{"formula": "low-density a-InGaZnO₄ model with ρ = 5.24 g·cm⁻³", "case": "O atom (bonded to 2 In and 1 Ga; to 3 In and 1 Ga without the defect; 3.12 Å from the defect) at an O vacancy holding one H (charge +1; as H on metal; the missing O was bonded to 1 In, 2 Ga and 1 Zn; nearest metals Ga at 2.0 Å, Ga at 2.0 Å, Zn at 2.1 Å, In at 2.4 Å and Zn at 3.7 Å)", "xc": "HSE06 on r2SCAN geometries", "remark": "such values missed their lab check; a learned potential made the glass; the structure isn't a minimum in HSE06", "¹⁷O quadrupolar coupling constant C_Q [MHz]": 3.86}
{"formula": "clean Mo(110)", "case": "reaction [O]* + MoO2Cl2 → Cl* + [O]MoO2Cl* at a full inhibitor layer of acetic acid (bound by AcOH → C2H3O* + O* + ½ H2; 3.9 per nm²), simulation cell cross-section 1.54 nm²", "xc": "r2SCAN+rVV10", "remark": "not checked against measurements", "adsorbed-product state energy with respect to the isolated reactants [eV]": -1.59, "overall energy change of reaction from isolated reactants to isolated products [eV]": 3.75}
{"formula": "gas-phase dissociation BCl(OEt)⁻ (in loosely held pieces) → B(OEt) + Cl⁻", "xc": "ωB97M-V//ωB97X-D3(BJ)", "remark": "not checked against measurements", "D(0 K) [eV]": 0.73}
{"formula": "monoclinic HfO₂", "sg": "P2₁/c, No. 14", "case": "Mn substitutional on Hf (Mn_Hf), spin state with total moment 4 μB for defect charge -1 and 5 μB for defect charge -2", "xc": "HSE06 hybrid DFT", "remark": "such energies were too low in their lab check", "vertical optical emission energy, conduction band to defect, charge -1 before capture [eV]": 1.26, "vertical absorption energy for exciting an electron from the defect at charge -2 to the conduction band [eV]": 4.26}
{"formula": "polar orthorhombic (Pca21) ZrO₂ with Ca on 3.12% of the cation sites and compensating vacancies on 1.56% of the O sites", "case": "zero stress, one Zr₃₁CaO₆₃ special quasirandom structure (SQS)", "xc": "r2SCAN meta-GGA", "remark": "not checked against measurements", "average ion-clamped dielectric constant ε_∞": 4.96}
{"formula": "MgO", "case": "B substitutional on Mg (B_Mg), q = -1, B relaxed off-site, no electron–phonon scattering", "xc": "r2SCAN + T-matrix and Boltzmann transport", "remark": "this method missed its lab check on dopants that give free carriers; the defect's scattering is probably a little low", "defect density required to reduce the lattice thermal conductivity by 10% at 300 K [per cm³]": 1.8e+19, "defect density required to reduce the lattice thermal conductivity by 50% at 300 K [per cm³]": 2.6e+20}
{"formula": "gaseous RuCl", "case": "name: ruthenium monochloride", "xc": "ωB97X-D3(BJ)", "Ru–Cl interatomic distance [Å]": 2.265}
{"formula": "(2×1)-reconstructed Ge(100) surface with each dimer capped by one OH and one H and all OH on the same side of the row", "case": "band of the rock of CH3 bonded to Si (mixed with the antisymmetric Si-C stretch of CH3 bonded to Si; the 3rd highest in wavenumber of 3 such; 3 modes per cell) at the reacting site after the step O-H* + SiMe3(NMe2) → O-SiMe3* + HNMe2, supercell cross-section 1.3 nm²", "xc": "r2SCAN+rVV10", "remark": "the product may have lower forms", "intensity-weighted average harmonic wavenumber [cm-1]": 686, "harmonic vibrational frequency upon H-to-D isotopic substitution [cm-1]": 547}
{"formula": "amorphous In-Ga-Zn oxide (In:Ga:Zn = 1:1:2)", "case": "O atom (bonded to 1 Ga and 2 Zn; 2.89 Å from the defect) at interstitial H (charge +1; as a hydroxyl; nearest metals Ga at 2.4 Å, Zn at 2.5 Å, Ga at 3.2 Å, In at 3.3 Å and In at 3.6 Å)", "xc": "r2SCAN meta-GGA", "remark": "such values missed their lab check; a learned potential made the glass", "¹⁷O quadrupolar coupling constant C_Q [MHz]": 4.72, "asymmetry parameter of the nuclear quadrupole interaction": 0.48}
{"formula": "Al", "sg": "Fm-3m, No. 225", "case": "free-standing (100) nanofilm (thickness 2.99 nm), 15-layer slab at 300 K, current in the [011] direction, from site projections within atomic spheres", "xc": "r2SCAN meta-GGA", "relative surface-state contribution to the ballistic conductance (states with over 75% weight within 5 Å of the surface) [%]": 0.0}
{"formula": "gas-phase protolysis WH2Cp2 + HI → WH2CpI + CpH", "xc": "r2SCAN-D4//ωB97X-D3(BJ)", "remark": "the same calculation in ωB97M-V missed its lab check on transition metals' reaction enthalpies", "ΔH_r(T = 298 K) [kJ/mol]": 121.1}
{"formula": "HCl adsorbed on Si-terminated ZrSi2(021) (axes c < a < b)", "xc": "rev-vdW-DF2", "remark": "this method missed its lab check on binding energies; some starts fell apart, so it may be short-lived", "harmonic free energy of adsorption at 10 Pa and 200 °C [eV]": 0.80, "harmonic free energy of adsorption at 10 Pa and 300 °C [eV]": 1.00, "harmonic free energy of adsorption at 10 Pa and 400 °C [eV]": 1.21}
{"formula": "Ru", "sg": "P63/mmc", "case": "Sb on Ru's site at the I1 stacking fault on (0001)", "xc": "RPBE on r2SCAN geometries", "remark": "not checked against measurements; the reference site may not be converged", "segregation energy at the site closest to the fault plane (negative = bound) [eV]": -0.502}
{"formula": "monoclinic Ga₂O₃", "case": "N in an interstitial position (Nᵢ), charge +2, spin 1/2, about C1 symmetry, nucleus: N with 2 O at 1.30 to 1.35 Å and 1 Ga at 1.98 Å, part of the defect and with the most spin", "xc": "DD-PBE0 on HSE06 geometries", "a_iso(¹⁴N) [MHz]": 45.2, "¹⁴N anisotropic hyperfine constant b (A∥ = a + 2b) [MHz]": 39.8, "¹⁴N nuclear quadrupole coupling constant [MHz]": 4.98, "net unpaired spin inside the atomic Voronoi polyhedron [electrons]": 0.637}
{"formula": "Al(CH₃)Cl₂(a) → AlCl₂(a) + CH₃(a), CoAl(110), Al/Co termination", "xc": "harmonic transition-state theory on r2SCAN+rVV10//rev-vdW-DF2", "remark": "the same calculation in rev-vdW-DF2 missed its lab check on barriers; the slab's lower magnetic state isn't used", "log10(k_1/s⁻¹), forward step, T = 200 °C": 9.0, "log10(k_1/s⁻¹), forward step, T = 300 °C": 9.5, "log10(k_1/s⁻¹), forward step, T = 400 °C": 9.9, "log₁₀(k_−1/s⁻¹), reverse step, per site with θ = 1 for each reacting adsorbate, T = 300 °C": 4.3, "log10 of the reaction probability per incident gas molecule at 300 °C": 0.0}
{"formula": "Al(Me-amd) adsorbed on Al/Rh-terminated RhAl(110)", "case": "Me-amd: N,N'-dimethylacetamidinate", "xc": "RPBE//rev-vdW-DF2", "remark": "the same calculation in rev-vdW-DF2 missed its lab check", "formation energy w.r.t. Al(s) + CH₄(g) + NH₃(g) + H₂(g) [eV]": 3.12}